With r²SCAN, we obtain for BiCu₃S₂Te₂ (Cmm2, orthorhombic) a volumetric mass density of 6.265 g cm⁻³, a mean nearest-neighbour (NN) spacing of 2.450 angstrom, an a-axis lattice constant of 8.107 angstrom, a b-axis lattice constant of 8.341 angstrom, a cell parameter along the c axis of 5.636 angstrom and an avg. NN distance at the Bi site (2 neighbors) of 2.690 angstrom.
With HSE06, we obtain for HgZn₅S₂Te₄ (P3m1, trigonal) a volumetric mass density of 5.674 g cm⁻³, a mean nearest-neighbour (NN) spacing of 2.535 angstrom, an a-axis lattice constant of 4.227 angstrom, a cell parameter along the c axis of 20.84 angstrom and an avg. NN distance at the Zn site (4 neighbors) of 2.568 angstrom.
With r²SCAN, we obtain for MoWTaAg (Cmm2, orthorhombic) a volumetric mass density of 14.23 g cm⁻³, a mean nearest-neighbour (NN) spacing of 2.732 angstrom, an a-axis lattice constant of 3.220 angstrom, a b-axis lattice constant of 4.415 angstrom, a cell parameter along the c axis of 9.330 angstrom and an avg. NN distance at the Ag site (14 neighbors) of 2.983 angstrom.
Calculations on GaAlZn₂Ca (F222, orthorhombic) with GGA-PBEsol yield a volumetric mass density of 4.814 g cm⁻³, a mean nearest-neighbour (NN) spacing of 2.626 angstrom, an average distance between Al and its 8 nearest neighbours of 2.722 angstrom and an average distance between Ga and its 8 nearest neighbours of 2.722 angstrom.
With HSE06, we obtain for In₃Ir₃ZrHf₂Mg₃ (Imm2, orthorhombic) a volumetric mass density of 11.29 g cm⁻³, a mean nearest-neighbour (NN) spacing of 2.836 angstrom, an a-axis lattice constant of 4.642 angstrom, a b-axis lattice constant of 13.93 angstrom, a cell parameter along the c axis of 6.565 angstrom and an average distance between Zr and its 8 nearest neighbours of 2.850 angstrom.
With r²SCAN, we obtain for CdMgO₂ (I-42d, tetragonal) a volumetric mass density of 5.040 g cm⁻³, a mean nearest-neighbour (NN) spacing of 2.028 angstrom, an a-axis lattice constant of 4.865 angstrom, a cell parameter along the c axis of 9.392 angstrom and an avg. NN distance at the O site (4 neighbors) of 2.090 angstrom.
With r²SCAN, we obtain for TiLi₂TeO₆ (Fm-3m, cubic) a volumetric mass density of 4.269 g cm⁻³, a mean nearest-neighbour (NN) spacing of 2.053 angstrom, an a-axis lattice constant of 7.629 angstrom and an avg. NN distance at the Li site (12 neighbors) of 2.697 angstrom.
Calculations on Nb2Se5 (C2/m) with r²SCAN yield a volumetric mass density of 3.999 g cm⁻³, a mean nearest-neighbour (NN) spacing of 2.416 angstrom, an a-axis lattice constant of 10.09 angstrom, a b-axis lattice constant of 8.756 angstrom, a cell parameter along the c axis of 6.822 angstrom and an angle between the a and c axes of the conventional cell of 126.9 °.
With GGA-PBEsol, we obtain for RbIO₃ (Pmn2₁, orthorhombic) a volumetric mass density of 4.850 g cm⁻³, an a-axis lattice constant of 6.310 angstrom, a b-axis lattice constant of 4.449 angstrom, a cell parameter along the c axis of 6.351 angstrom and an avg. NN distance at the Rb site (12 neighbors) of 3.179 angstrom. In the lab, RbIO3 (R3m) shows a density of 4.471 g/cm³ (305 K).
With r²SCAN, we obtain for YAgSe2 (C2/m) a volumetric mass density of 5.612 g cm⁻³, a mean nearest-neighbour (NN) spacing of 2.700 angstrom, an a-axis lattice constant of 15.58 angstrom, a b-axis lattice constant of 4.190 angstrom, a cell parameter along the c axis of 7.218 angstrom and an angle between the a and c axes of the conventional cell of 117.0 °. Experimentally, YAgSe2 (orthorhombic, AgErSe2 type, P212121) has a density of 5.79 g/cm³ (X-ray density).
With r²SCAN, we obtain for AlPtRuTi (P4mm, tetragonal) a volumetric mass density of 10.65 g cm⁻³, a mean nearest-neighbour (NN) spacing of 2.641 angstrom, an a-axis lattice constant of 3.144 angstrom, a cell parameter along the c axis of 5.853 angstrom and an avg. NN distance at the Pt site (14 neighbors) of 2.847 angstrom.
With r²SCAN, we obtain for YLaCd₄ (F-43m, cubic) a volumetric mass density of 7.501 g cm⁻³, a mean nearest-neighbour (NN) spacing of 3.150 angstrom, an a-axis lattice constant of 8.434 angstrom and an avg. NN distance at the Cd site (6 neighbors) of 2.982 angstrom.
Calculations on AlPtRuMn (F-43m, cubic) with GGA-PBEsol yield a volumetric mass density of 11.58 g cm⁻³, a mean nearest-neighbour (NN) spacing of 2.601 angstrom, an a-axis lattice constant of 6.007 angstrom and an avg. NN distance at the Pt site (8 neighbors) of 2.601 angstrom.
Calculations on YLiOSe (R3m, rhombohedral) with r²SCAN yield a volumetric mass density of 4.525 g cm⁻³, a mean nearest-neighbour (NN) spacing of 2.348 angstrom, an a-axis lattice constant of 3.744 angstrom, a cell parameter along the c axis of 17.31 angstrom and an avg. NN distance at the O site (6 neighbors) of 2.620 angstrom.
Calculations on VCs₃O₄ (I-42m, tetragonal) with r²SCAN yield a volumetric mass density of 4.156 g cm⁻³, a mean nearest-neighbour (NN) spacing of 2.181 angstrom, an a-axis lattice constant of 6.079 angstrom, a cell parameter along the c axis of 11.11 angstrom and an avg. NN distance at the Cs site (4 neighbors) of 2.946 angstrom.
Calculations on Zn₂Si (Fm-3m, cubic) (biaxial ε∥ = -1%, (001) plane) with r²SCAN yield a volumetric mass density of 5.333 g cm⁻³, a mean nearest-neighbour (NN) spacing of 2.523 angstrom, a shortest Zn–neighbor distance in the first coordination shell of 2.523 angstrom, a first-shell Zn bond distance (max.) of 2.523 angstrom and an out-of-plane strain normal to (001) of 1.374 %.